{"formula": "Ge knock-out event in GaSb at +2% lattice strain", "xc": "VASP (LDA)", "return barrier E_b [eV]": 0.461, "relaxation volume per defect pair [Å3]": -4.72}
{"formula": "A15 triniobium aluminide(211)", "sg": "Pm-3n, #223", "xc": "DFT-PBE", "electron work function [eV]": 3.91}
{"formula": "Ba7Bi3O2", "sg": "I4/mmm", "case": "(001) surface", "xc": "DFT-PBE", "surface formation energy [J/m^2]": 0.28}
{"formula": "Cu2SnF6", "sg": "C2/m, #12", "xc": "DFT (r2SCAN)", "heat of formation [eV per atom]": -1.99}
{"formula": "Si with 25% Ge, doped with 10^19.5 cm⁻³ Ga, grown at 600 °C", "xc": "Our DFT code (r²SCAN)", "log10 of the p-type carrier density in 1/cm³": 19.50, "acceptor ionization energy E_A [eV]": 0.0320, "dopant supersaturation [eV]": -0.152}
{"formula": "Dy2CrGeO8", "sg": "I-4m2, #119", "xc": "hybrid DFT (HSE06)", "remark": "4f levels left out", "calculated minimum vertical gap between the valence and conduction bands [eV]": 2.75}
{"formula": "ZnWO4", "sg": "I-4", "xc": "rev-vdW-DF2", "heat of formation [eV per atom]": -1.97, "observed": "ZnWO4 (P2/c): formation enthalpy = -293 kcal/mol (298 K)"}
{"formula": "Pt6In2Ga2B", "sg": "R-3m, #166", "xc": "DFT (r2SCAN)", "V/N [Å³ per atom]": 17.5}
{"formula": "EuCuP", "sg": "P63/mmc, #194", "xc": "DFT (r2SCAN)", "maximum magnetic moment on an individual atom [μB]": 6.79, "magnetisation μ_0M [T]": 1.40, "magnitude of the spin polarisation P at the Fermi energy [%]": 96, "min(E_non-FM) − E_FM [meV per magnetic atom]": 37}
{"formula": "O1-CoO2", "sg": "P-3m1", "xc": "DFT (r2SCAN)", "heat of formation [eV per atom]": -1.00}
{"formula": "ThTcRuP2", "sg": "P4/nmm, #129", "xc": "DFT (r2SCAN)", "net spin moment [μ_B/atom]": 0.00}
{"formula": "HfNF", "sg": "P21/c, #14", "xc": "DFT-PBEsol", "heat of formation [eV per atom]": -2.62}
{"formula": "Mg2Pt2BiSb", "sg": "P21/m, #11", "xc": "DFT (r2SCAN)", "V/N [Å³ per atom]": 21.2}
{"formula": "Pt(111) surface under +1% strain", "xc": "RPBE with the computational hydrogen electrode", "ORR overpotential η_ORR [V]": 0.562}
{"formula": "Si: silicon with 4 Si added, in charge state +2, structure 4d1df1", "xc": "DFT (r2SCAN)", "relative energy (starting structure = 0) [eV]": -0.65}
{"formula": "caesium dichloroiodide", "sg": "R-3m, #166", "xc": "a fit to the RPA's screening (on r²SCAN's bands)", "inverse screening length [Å⁻¹]": 1.22}